DFT results

Q: What does DFT-PBE give for tetragonal ZrCuBaO4 in I4mm (at 8 GPa) (remark: doubtful)?
A: The density of states within about 0.2 eV of the Fermi level is 0.109 states/eV per atom.

Q: What does MACE-MPA-0 (machine-learned potential) give for tetragonal InAu in P4/mmm (+1% uniaxial strain along [001]) (remark: without LO-TO splitting)?
A: The highest zone-center phonon frequency is 83 cm⁻¹.